Zn2SnO4 (P4122) with 12.5% Zr substitution for Zn (3.1×10²¹ cm⁻³) (periodic supercell, dopant charge state q = 0, site next to 4 O, undoped r2SCAN cell parameters, site point group 1, SOC not included) was studied in LAK on r2SCAN geometries (remark: not checked against measurements; the host is distorted throughout the cell; another form is close in energy, and other methods may prefer it; the conduction band edge is ill-defined), where its doping-induced shift of the lowest level of the split conduction band edge equals -1.136 eV, its spectral weight carried by the lowest level arising from the conduction-band-edge splitting equals 41 %, its change in energy on doping of the second-lowest level arising from the conduction band edge splitting equals 1.094 eV and its spectral weight of the second-lowest sublevel of the split CBM equals 37 %.
Within r2SCAN, GaAlAs2 in the P-4m2 structure with 3.12% substitution of As by S (6.8×10²⁰ cm⁻³) (chemically ordered alloy, periodic neutral impurities, r2SCAN lattice of the undoped host, spin-orbit coupling neglected) (remark: not checked against measurements) is found to have a doping-induced shift of the lowest level of the split conduction band edge of -0.204 eV, a spectral weight carried by the lowest level arising from the conduction-band-edge splitting of 31 %, a change in energy on doping of the second-lowest level arising from the conduction band edge splitting of -0.043 eV, a spectral weight of the second-lowest sublevel of the split CBM of 49 %, a change in energy on doping of the third-lowest component of the split conduction band edge of 0.039 eV and a spectral weight of the third-lowest level of the split bottom of the conduction band of 17 %.
β-Ga2O3 (C2/m) with Pb on 8.33% of the Ga sites (3.2×10²¹ cm⁻³) (periodic array of neutral dopants, site beside 6 O, at the undoped r2SCAN lattice, site symmetry m, no spin-orbit coupling) was studied in TASK on r2SCAN geometries (remark: not checked against measurements; its carriers are neither clearly free nor bound; the conduction band edge is ill-defined), where its energy change from undoped to doped crystal for the lowest majority-spin sublevel of the conduction band minimum equals -2.135 eV, its fraction of the majority-spin conduction-band-edge spectral weight in the lowest of its split levels equals 43 %, its doping-induced conduction band edge shift ΔEc for the second split level from the bottom (majority spin) equals 0.836 eV and its share of spectral weight in the second-lowest sublevel of the split CBM, majority spin equals 53 %.
Within TASK on r2SCAN geometries, GaAlAs2 in the P-4m2 structure with 6.25% substitution of Ga by C (6.8×10²⁰ cm⁻³) (chemically ordered alloy, periodic neutral impurities, r2SCAN lattice of the undoped host, spin-orbit coupling neglected) (remark: not checked against measurements; the conduction band edge is ill-defined) is found to have an energy change from undoped to doped crystal for the lowest majority-spin sublevel of the conduction band minimum of -1.184 eV, a fraction of the majority-spin conduction-band-edge spectral weight in the lowest of its split levels of 17 %, a doping-induced conduction band edge shift ΔEc for the second split level from the bottom (majority spin) of -0.100 eV, a share of spectral weight in the second-lowest sublevel of the split CBM, majority spin of 44 %, a majority-spin doping-induced shift of the third-lowest split conduction band edge level of 0.108 eV and a spectral weight of the third-lowest level into which the conduction band edge splits, majority spin of 17 %.
Within TASK on r2SCAN geometries, Mo-substituted cubic SrTiO3 (Pm-3m) ([Mo] = 1.0×10²¹ cm⁻³, 6.25% of Ti sites) (periodic array of neutral dopants, at the undoped r2SCAN lattice, site symmetry m-3m, no spin-orbit coupling) (remark: not checked against measurements; another form is close in energy, and other methods may prefer it; its carriers are neither clearly free nor bound; the conduction band edge is ill-defined) is found to have an energy change from undoped to doped crystal for the lowest majority-spin sublevel of the conduction band minimum of -0.600 eV, a fraction of the majority-spin conduction-band-edge spectral weight in the lowest of its split levels of 44 %, a doping-induced conduction band edge shift ΔEc for the second split level from the bottom (majority spin) of 0.082 eV, a share of spectral weight in the second-lowest sublevel of the split CBM, majority spin of 45 %, a majority-spin doping-induced shift of the third-lowest split conduction band edge level of 0.752 eV and a spectral weight of the third-lowest level into which the conduction band edge splits, majority spin of 11 %.
AlN (hexagonal, P63mc) with 6.25% Se occupancy on the N site (3.0×10²¹ cm⁻³) (periodic charge-neutral doping, pristine r2SCAN lattice constants, SOC not included) was studied in TASK on r2SCAN geometries (remark: not checked against measurements; the structure may be peculiar to so small a cell; the conduction band edge is ill-defined), where its shift due to doping of the lowest-lying minority-spin state of the split conduction band minimum (CBM) equals -0.819 eV, its minority-spin CB edge spectral weight in the lowest split component equals 39 %, its ΔE_CBM (doped − undoped, 2nd-lowest sublevel, minority spin) equals 0.564 eV and its spectral weight of the second-lowest minority-spin level derived from the conduction-band edge equals 47 %.
the 4H polytype of SiC (P6₃mc) in which lead occupies 1.56% of the carbon sites (7.6×10²⁰ dopants per cm³) (dopants: neutral and periodic, site: hexagonal, neighbors: 4 Si, lattice: undoped r2SCAN, site symmetry: 3m, SOC: off) was studied in r2SCAN (remark: not checked against measurements; another form is close in energy, and other methods may prefer it), where its doping-induced shift of the lowest level of the split conduction band edge equals -0.210 eV, its spectral weight carried by the lowest level arising from the conduction-band-edge splitting equals 25 %, its change in energy on doping of the second-lowest level arising from the conduction band edge splitting equals 0.039 eV and its spectral weight of the second-lowest sublevel of the split CBM equals 70 %.